Calculated properties

r²SCAN gives orthorhombic CsRbLi4F6 in No. 65 a lowest q = 0 optical phonon frequency ν_opt (minus sign if imaginary) of 58.12 1/cm, a one-third of the trace of the high-frequency dielectric tensor of 2.193 and an orientationally averaged refractive index in the long-wavelength limit of 1.481.

GGA-PBEsol gives cubic Ca3SiO5 in No. 215 a lowest q = 0 optical phonon frequency ν_opt (minus sign if imaginary) of 141.6 1/cm, a one-third of the trace of the high-frequency dielectric tensor of 3.371, an orientationally averaged refractive index in the long-wavelength limit of 1.836 and a ne − no of 0.000. Experiment gives Ca3SiO5 (alite) a refractive index of 1.718 (at 589 nm). Experiment gives Ca3SiO5 (hatrurite, R3m) a size of the birefringence of 0.006 (at 589 nm, approximate value, natural mineral).

HSE predicts that orthorhombic ordered In0.6Al0.4P0.8Sb0.2 in No. 44 (-0.8% uniaxial deformation along [100]) has a lowest q = 0 optical phonon frequency ν_opt (minus sign if imaginary) of 46.79 1/cm.

HSE predicts that orthorhombic ordered In0.25Ga0.75P0.75As0.25 in No. 38 (+1% uniaxial deformation along [001]) has a lowest q = 0 optical phonon frequency ν_opt (minus sign if imaginary) of 62.77 1/cm.